Within rev-vdW-DF2, the formation of IrF₅* and F* from IrF₆* on the Al/Ir-terminated IrAl(110) slab with C₂H₅ preadsorbed at a surface density of 3.9 nm⁻² (simulation cell of 1.02 nm² in the surface plane) is found to have an Ir-F bond length in the transition state (breaking bond) of 2.57 angstrom, an imaginary frequency of the transition state (magnitude, rigid slab) of 86 cm^-1, a net Bader charge on the adsorbate in the activated complex of -2.33 e and a ZPE difference between transition state and initial state of -0.01 eV.